First-principles data

Within DFT (PBE), NbZrN₂ (space group P-6m2) is found to have a lattice parameter a of 3.070 Å, a unit cell dimension c of 5.571 Å, a density of 7.746 g/cc, an average nearest-neighbor distance of 2.237 Å and a shortest interatomic distance of 2.218 Å.
Within DFT (r2SCAN), a neutral Si vacancy (next to 1 C) in CSi3 (space group P3m1) (36-atom cell) is found to have an electronic density of states near the Fermi level (within about 0.4 eV) of 0.109 states/eV per atom.